Simulation summary

1. La2Rh4CoBi3 (P-4m2): HISS DOS within ~0.2 eV of EF 0.389 states/eV per atom, largest local spin magnetic moment μ_spin 2.118 Bohr magnetons
2. Co3Ge2Se2 (R-3m), at the lattice parameters of Co3Ge2S2: LDA DOS within ~0.2 eV of EF 0.640 states/eV per atom
3. ordered BaZn0.5Mg0.5 (Imm2): PBEsol DOS within ~0.2 eV of EF 1.009 states/eV per atom, average vF 3.268 10⁵ m/s
4. CoNi3 (P4/nmm): MS0 DOS within ~0.2 eV of EF 0.943 states/eV per atom, spin polarisation near the Fermi level -67.13 %, largest local spin magnetic moment μ_spin 1.817 Bohr magnetons; vs measured: CoNi3 (Fm-3m): ordered moment = 1.9 μB (for Co, neutron diffraction)
5. Sc4Ag2HgAl (R-3m): LDA DOS within ~0.2 eV of EF 0.922 states/eV per atom
6. ZrCrGe (I4/mmm), at the lattice parameters of ZrVGe: PBEsol DOS within ~0.2 eV of EF 0.799 states/eV per atom, spin polarisation near the Fermi level 9.31 %, largest local spin magnetic moment μ_spin 0.112 Bohr magnetons
7. In2BiSe (P4/mmm): HISS DOS within ~0.2 eV of EF 0.289 states/eV per atom, average vF 11.18 10⁵ m/s
8. La3RhPd2Ga3 (P-62m): HISS+SOC DOS within ~0.2 eV of EF 0.422 states/eV per atom
9. Ca5Au4In (P4/mmm): HSE06 DOS within ~0.2 eV of EF 0.448 states/eV per atom
10. TaIr (P4/nmm): LDA DOS within ~0.2 eV of EF 0.862 states/eV per atom, average vF 4.239 10⁵ m/s
11. NbSn2S3Se3 (R3), pressure: 6 GPa: r2SCAN (remark: doubtful: the average over energy may be far from the value at the Fermi level itself, and can even change the other way) DOS within ~0.2 eV of EF 0.224 states/eV per atom
12. TaMoS2Se2, sheet, +1% uniaxial strain along the shortest lattice vector: LDA DOS within ~0.2 eV of EF 0.534 states/eV per atom